formula  method  remark  result
Cu monomer on Mo(110) with a quarter of the first-layer atoms replaced by Pd  transition-state theory on r2SCAN+rVV10  not checked against measurements; the added element's arrangement is assumed; the prefactor is assumed, and may be tenfold off  rate per path of exchange with a surface atom (25 °C) 0.96 s⁻¹; rate per path of exchange with a surface atom (100 °C) 290 s⁻¹; rate per path of exchange with a surface atom (250 °C) 190000 s⁻¹; rate per path of exchange with a surface atom (400 °C) 7e+06 s⁻¹
Ru monomer on Cu(111) with a quarter of the first-layer atoms replaced by Mg  transition-state theory on RPBE with r2SCAN+rVV10's prefactor  not checked against measurements; functionals disagree on its spin; the added element's arrangement is assumed; the prefactor is assumed, and may be tenfold off  rate per path of exchange with a surface atom (25 °C) 250 s⁻¹; rate per path of exchange with a surface atom (100 °C) 27000 s⁻¹; rate per path of exchange with a surface atom (250 °C) 5.6e+06 s⁻¹; rate per path of exchange with a surface atom (400 °C) 1.1e+08 s⁻¹
a single Ru adatom on Ta(110) with Ni in a quarter of its top layer  transition-state theory on r2SCAN+rVV10 with PBEsol's prefactor  not checked against measurements; the slab's magnetism may be an artefact; the added element's arrangement is assumed; the prefactor is assumed, and may be tenfold off  rate per path of exchange with a surface atom (25 °C) 3.8e+09 s⁻¹; rate per path of exchange with a surface atom (100 °C) 1.4e+10 s⁻¹; rate per path of exchange with a surface atom (250 °C) 6.7e+10 s⁻¹
Ru monomer on W(110) with a quarter of the first-layer atoms replaced by Sb  transition-state theory on RPBE with r2SCAN+rVV10's prefactor  not checked against measurements; the adatom is metastable, as it's lower once it enters or rearranges the surface; the adatom is partly embedded, or the surface buckles under it; the added element's arrangement is assumed; the prefactor is assumed, and may be tenfold off  rate per path of exchange with a surface atom (25 °C) 2.1e+10 s⁻¹; rate per path of exchange with a surface atom (100 °C) 5.5e+10 s⁻¹
isolated Ru adatom on Ru(0001) with 0.25 ML of Bi substituted into the surface layer  transition-state theory on r2SCAN+rVV10 with PBEsol's prefactor  not checked against measurements; the program warned about an electronic state; the slab's magnetism may be an artefact; the clean slab's structure differs between functionals; the added element's arrangement is assumed; the prefactor is assumed, and may be tenfold off  rate per path of exchange with a surface atom (25 °C) 32 s⁻¹; rate per path of exchange with a surface atom (100 °C) 5200 s⁻¹; rate per path of exchange with a surface atom (250 °C) 1.8e+06 s⁻¹; rate per path of exchange with a surface atom (400 °C) 4.5e+07 s⁻¹
Ru monomer on Co(0001) with a quarter of the first-layer atoms replaced by Bi  transition-state theory on RPBE  not checked against measurements; the adatom is metastable, as it's lower once it enters or rearranges the surface; the added element's arrangement is assumed; the prefactor is assumed, and may be tenfold off  rate per path of exchange with a surface atom (25 °C) 33000 s⁻¹; rate per path of exchange with a surface atom (100 °C) 1.2e+06 s⁻¹; rate per path of exchange with a surface atom (250 °C) 7.3e+07 s⁻¹; rate per path of exchange with a surface atom (400 °C) 7.1e+08 s⁻¹
isolated W adatom on Pt(111)  transition-state theory on r2SCAN+rVV10  this method missed its lab check on barriers; the program warned about an electronic state; the prefactor is assumed, and may be tenfold off  rate per path of exchange with a surface atom (25 °C) 0.00021 s⁻¹; rate per path of exchange with a surface atom (100 °C) 0.40 s⁻¹; rate per path of exchange with a surface atom (250 °C) 2200 s⁻¹; rate per path of exchange with a surface atom (400 °C) 260000 s⁻¹
Rh adatom on a pseudomorphic monolayer of Cu on Rh(111)  transition-state theory on RPBE with PBEsol's prefactor  not checked against measurements; the added element's arrangement is assumed; the prefactor is assumed, and may be tenfold off  rate per path of exchange with a surface atom (25 °C) 1e+06 s⁻¹; rate per path of exchange with a surface atom (100 °C) 2e+07 s⁻¹; rate per path of exchange with a surface atom (250 °C) 6.2e+08 s⁻¹; rate per path of exchange with a surface atom (400 °C) 4.1e+09 s⁻¹
isolated Mo adatom on Al(110)  transition-state theory on r2SCAN+rVV10  this method missed its lab check on barriers; the adatom is metastable, as it's lower once it enters or rearranges the surface; the prefactor is assumed, and may be tenfold off  rate per path of exchange with a surface atom (25 °C) 2.6e+10 s⁻¹; rate per path of exchange with a surface atom (100 °C) 7.4e+10 s⁻¹
isolated W adatom on Au(111)  transition-state theory on r2SCAN+rVV10  this method missed its lab check on barriers; the adatom is metastable, as it's lower once it enters or rearranges the surface; the prefactor is assumed, and may be tenfold off  rate per path of exchange with a surface atom (25 °C) 4.4e+07 s⁻¹; rate per path of exchange with a surface atom (100 °C) 3.7e+08 s⁻¹; rate per path of exchange with a surface atom (250 °C) 4.3e+09 s⁻¹; rate per path of exchange with a surface atom (400 °C) 1.6e+10 s⁻¹